ordered Hf₀.₂₅Ti₀.₇₅N (No. 221) / DFT-r2SCAN / ε2 at 0.5 eV excluding the intraband (Drude) term: 24 / ε2 at 0.75 eV excluding the intraband (Drude) term: 5.8 / ε2 at 1 eV excluding the intraband (Drude) term: 3.6 / ε2 at 1.25 eV excluding the intraband (Drude) term: 3.0 / ε2 at 1.5 eV excluding the intraband (Drude) term: 1.5 / ε2 at 2 eV excluding the intraband (Drude) term: 1.3